Computed values

Task: estimate the r2SCAN on r2SCAN+rVV10 geometries result for a C atom (in C4H10O2Sb; bonded to 3 H and C; one of 2 alike) of the adsorbed product of the step O-H* + Sb(OEt)3 → O-Sb(OEt)2* + EtOH on α-cristobalite SiO2(101) with 4.9 Q³ silanols/nm² (surface coverage 0.61 nm⁻²) (remark: the product may have lower forms; less sure, as electrons probably drifted into a level that the hole pulls down).
Answer: Bader charge on C in the core-hole state, including the charge of the hole -1.09 e and adsorbate Bader electron gain in the core-hole state (overstates charge transfer) 0.06